| formula | space group | system | theory | remark | result |
|---|---|---|---|---|---|
| electron-impact ion-pair formation from gas-phase SnF(OH)2 yielding SnF(OH)⁺ and OH⁻ | - | - | B2GP-PLYP-D3(BJ)//ωB97X-D3(BJ) | not checked against measurements | reaction threshold energy from thermochemistry at 0 K 10.14 eV |
| In-Zn-O in the amorphous phase (In:Zn at. ratio 1:1) | - | O atom (bonded to 3 In; to 3 In and 1 Zn without the defect; 2.27 Å from the defect) at interstitial H (charge -1; as a hydroxyl; nearest metals In at 2.7 Å, In at 2.7 Å, In at 2.9 Å, In at 3.1 Å and Zn at 3.1 Å) | LAK on r²SCAN geometries | such values missed their lab check; a learned potential made the glass; it may ionize in a larger cell; metals trap two of the electrons, and in HSE06 such forms are almost never as stable as charge +1; includes a lasting rearrangement of the glass | C_Q(¹⁷O) 4.76 MHz |
| bare Ge(111), with adatoms and rest atoms (2×2) | - | recoil ejection of Ge from the surface, kick along the outward normal to the Ge atom, which has 3 Ge-Ge bonds to the surface and lies 0.73 Å below the highest atom, 1.66 nm² cell at 0 K, one trajectory after a recoil of 6.187 eV | r²SCAN molecular dynamics | - | largest force drawing Ge back toward the surface 3.53 eV/Å; outward normal displacement of Ge at peak force 1.01 Å; exit angle relative to the surface normal as the germanium breaks free 1 °; parallel kinetic energy E_∥ of Ge on clearing the surface 0.00 eV; kinetic energy of the substrate when Ge clears the surface 0.28 eV; Δr_max of the slab atoms as the ejected Ge comes clear 0.51 Å |
| Cl substituting for Mo at the tetragonal MoSi2(110)/Ti-terminated TiN(111) coincidence interface | - | one solute atom per 0.71 nm², matched at 4:9 surface cells, rotated by 0.1°, TiN strained by 0.9% and 0.6% | DFT (r2SCAN) | not checked against measurements; an idealized interface, with no sites tried inside the TiN | ΔE_seg for the lowest-energy segregation site, bulk MoSi2 substitutional reference (negative = attractive) -3.35 eV |
| copper (Cu) | No. 225 | Cu-site Pt at the (111) ESF | RPBE on r²SCAN geometries | not checked against measurements | E_seg at the site nearest the fault plane, negative for binding 0.011 eV; ΔE_seg (most favorable site near the fault, negative = segregation favored) 0.003 eV |
| clean (110) facet of W | - | reaction AlMe3 → AlMe2* + Me* (AlMe3 = trimethylaluminium) at a full inhibitor layer of butanethiol (bound by BuSH → C4H9* + S* + ½ H2; 2.7 per nm²), 1.48 nm² cell | optB88-vdW//r²SCAN+rVV10 | not checked against measurements; the inhibitors move aside, over an unknown barrier | ΔE_rxn (separated reactants → adsorbed products) -0.93 eV |
| (332)[1-10] symmetric tilt grain boundary in θ-CuAl2 | - | - | DFT (r2SCAN) | - | r_max of interstitial sites (site centre to nearest nucleus) 2.18 Å |
| Sc–Os pair (neutral atoms, isolated) | - | lowest electronic state found, head-on collision, by centre-of-mass energy | scalar-relativistic MP2 | not checked against measurements | distance of closest approach at 300 eV 0.840 Å; distance of closest approach at 1000 eV 0.623 Å |
| the reaction SiH3SiHSiH3* → SiH3SiH* + SiH3* on Si-terminated NiSi2(111) | - | - | RPBE//rev-vdW-DF2 | - | activation barrier relative to the adsorbed reactant 0.68 eV |
| N_O in a-InGaZnO4 (cooling rate 3 K/ps) | - | at an O site originally bonded to Zn at 1.97 Å, In at 2.10 Å, In at 2.27 Å, In at 2.45 Å | hybrid DFT (HSE06) | a learned potential made the glass; not checked against measurements, and a related check on crystals missed; one site in one model | ΔE_rxn of O vacancy filling (½N2 reference, charge 0 → -1, E_F = E_C, negative when favored) 0.52 eV; ΔE_rxn of O vacancy filling (½N2 reference, charge +2 → -1, E_F = E_C, negative when favored) 0.57 eV |
| HF-induced B–O bond rupture in aqueous solution for the borosilicate glass model BF2-OSi(OH)3 | - | 3 further explicit waters, etchant at 1 mol/L, associative path | r²SCAN-D4/SMD//B3LYP-D4 | this method missed its lab check | ΔG(separated reactants → reactant complex) at 25 °C 7.9 kJ mol⁻¹; ΔG(separated reactants → intermediate adduct) at 25 °C -51.8 kJ mol⁻¹; ΔG(separated reactants → product complex) at 25 °C -44.0 kJ mol⁻¹ |
| wurtzite zinc oxide | No. 186 | Zn monovacancy (VZn), charge 0, spin 1, about Cs symmetry | PBEsol on HSE06 geometries | - | N↑ − N↓ summed over all O atoms 1.72 electrons; N↑ − N↓ summed over all Zn atoms 0.28 electrons |
| diamond cubic Si | Fd-3m | Ge on Si's site next to N on Si's site, charge 0, spin 1/2, about C3v symmetry, nucleus: N with 3 Si at 1.84 Å, part of the defect, 3.09 Å from the atom with the most spin | r²SCAN on HSE06 geometries | sensitive to the k-mesh | ¹⁴N nuclear quadrupole coupling constant -2.95 MHz; ∫(ρ↑ − ρ↓) dV over the atom's Voronoi cell 0.075 electrons |
| the aqueous reaction CH3C(O)OOH + GeHF2(SiH3) → CH3COOH + GeF2(OH)(SiH3) | - | undissociated molecules at 1 mol/L in pure water, no explicit solvent | PBE0-D3(BJ)/SMD//B3LYP-D4 | checked against only a few measurements | reaction free energy at 25 °C -378.0 kJ mol⁻¹ |
| In-Ga-O in the amorphous phase (In:Ga at. ratio 1:2) | - | Ga atom (neighbours O at 1.85, 1.89, 2.04 and 2.08 Å; H at 1.63 Å; nearest metal Ga at 3.00 Å; 1.63 Å from the defect) at an O vacancy holding one H (charge -1; as H on metal; the missing O was bonded to 2 In and 2 Ga; nearest metals Ga at 1.9 Å, Ga at 2.4 Å, In at 2.5 Å, In at 2.6 Å and In at 2.7 Å) | HSE06 on r²SCAN geometries | such values missed their lab check; a learned potential made the glass; metals trap two of the electrons, and in HSE06 such forms are almost never as stable as charge +1 | nuclear quadrupole coupling constant C_Q of ⁷¹Ga -21.0 MHz; quadrupole asymmetry parameter η 0.45 |
| CuAu-I ordered In0.5Ga0.5As | No. 115 | In monovacancy (VIn), net spin 2 μB at charge -1 and 1 μB at charge -2 | HISS | this method missed its lab check | (−1/−2) charge transition level above the VBM 0.65 eV; (−1/−2) charge transition level below the CBM 0.29 eV |